formula; case; method; remark; E(+4/+2) − Ev, 1L-MoS2 [eV]
substitutional S on the O site near the interface of amorphous HfO2 on monolayer MoS2; interface 2, depth 1.4 Å into a-HfO2, 3 hafnium neighbors; r2SCAN+rVV10; "one site in one model; the glass itself may hold the carrier; includes a wider rearrangement of the stack; its depth differs with its charge; the same calculation in HSE06 missed its lab check"; 0.36